When the dissociation of adsorbed CpH into adsorbed Cp and H on the Al-terminated Al3Ti(110) surface is calculated with harmonic transition-state theory on r²SCAN+rVV10//rev-vdW-DF2 (remark: the same calculation in rev-vdW-DF2 missed its lab check on barriers; a lower minimum than the products' lies just after the saddle), the log10(k_rev/s⁻¹) at 300 °C, per site at unit coverages is 5.8.
When the reaction PtF2* + H* → PtF* + HF* on Si-terminated PtSi(011) (axes b < a < c) is calculated with harmonic transition-state theory on optB88-vdW//rev-vdW-DF2 (remark: the same calculation in rev-vdW-DF2 missed its lab check on barriers; only an estimate, as no saddle converged; further bonds break past the saddle), the log10(k_rev/s⁻¹) at 300 °C, per site at unit coverages is 1.1.
When the bond scission of adsorbed SiH3 that gives SiH2* and H* on ruthenium (0001) is calculated with harmonic transition-state theory on rev-vdW-DF2 (remark: this method missed its lab check on barriers), the log10(k_rev/s⁻¹) at 300 °C, per site at unit coverages is 11.9.
We ran harmonic transition-state theory on r²SCAN+rVV10//rev-vdW-DF2 on the reaction Co(CO)3(NO)* + O* → Co(CO)2(NO)* + CO2* on Co(0001) (remark: the same calculation in rev-vdW-DF2 missed its lab check on barriers; its magnetic state may differ from rev-vdW-DF2's; only an estimate, as no saddle converged) and found that its log10(k_rev/s⁻¹) at 300 °C, per site at unit coverages is 6.6.
We ran harmonic transition-state theory on rev-vdW-DF2 on the dissociation of SiH3Br* into SiH3* and Br* on Si-terminated hexagonal MoSi2(10-11) (remark: this method missed its lab check on barriers; the surface itself rearranges; the saddle is mainly another motion than the bond's breaking; further bonds break past the saddle) and found that its log10(k_rev/s⁻¹) at 300 °C, per site at unit coverages is 1.4.
When NH* → H* + N* on NH-precovered Mo(110) (12.5 NH/nm²) (surface cell area 1.12 nm²) is calculated with harmonic transition-state theory on r²SCAN+rVV10//rev-vdW-DF2 (remark: the same calculation in rev-vdW-DF2 missed its lab check on clean surfaces' barriers), the log10(k_rev/s⁻¹) at 300 °C, per site at unit coverages is -1.0.
When Al(CH3)3F* dissociation into Al(CH3)2F* and CH3* on the Al/Ir-terminated IrAl(110) surface is calculated with harmonic transition-state theory on optB88-vdW//rev-vdW-DF2 (remark: the same calculation in rev-vdW-DF2 missed its lab check on barriers; no saddle was found on the path), the log10(k_rev/s⁻¹) at 300 °C, per site at unit coverages is 7.1.
We ran harmonic transition-state theory on optB88-vdW//rev-vdW-DF2 on dissociation of adsorbed cyclo[CH(SiCl)CHCHCHCH] into adsorbed Cp and adsorbed SiCl on Si-terminated C54-TiSi2(111) (remark: the same calculation in rev-vdW-DF2 missed its lab check on barriers; the surface itself rearranges) and found that its log10(k_rev/s⁻¹) at 300 °C, per site at unit coverages is 6.5.
When the RhH(PF3)4* → RhH(PF3)3* + PF3* step on Si-terminated RhSi(011), MnP prototype, with b < a < c is calculated with harmonic transition-state theory on RPBE//rev-vdW-DF2, the log10(k_rev/s⁻¹) at 300 °C, per site at unit coverages is -9.9 and the log10 of the reaction probability per gas-surface collision at 300 °C is -17.8.
We ran harmonic transition-state theory on rev-vdW-DF2 on the reaction NH3* + Cl* → NH2* + HCl* on Si-terminated NiSi2(111) (remark: this method missed its lab check on barriers) and found that its log10(k_rev/s⁻¹) at 300 °C, per site at unit coverages is 13.1.
We ran harmonic transition-state theory on r²SCAN+rVV10//rev-vdW-DF2 on the reaction N2* → 2 N* on Sc/Si-terminated ScSi(010) (axes c < a < b) (remark: the same calculation in rev-vdW-DF2 missed its lab check on barriers; a lower minimum than the products' lies just after the saddle; an earlier saddle may be higher; no saddle was found on the path) and found that its log10(k_rev/s⁻¹) at 300 °C, per site at unit coverages is 3.6.
We ran harmonic transition-state theory on r²SCAN+rVV10//rev-vdW-DF2 on the reaction CH* → C* + H* on Al/Sc-terminated Al3Sc(111) precovered with 14.6 N per nm² (surface cell area 1.16 nm²) (remark: the same calculation in rev-vdW-DF2 missed its lab check on clean surfaces' barriers; the surface itself rearranges; the layer rearranges into a higher form than its reference, and a lower one may exist; the layer rearranges into a lower form than its reference; the layer has a lower arrangement that the search missed; the barrier may be too high, as the path starts above the reactants' lowest state; counts from the reactant's rearranged layer; may include a further rebuilding of the surface) and found that its log10(k_rev/s⁻¹) at 300 °C, per site at unit coverages is -12.0.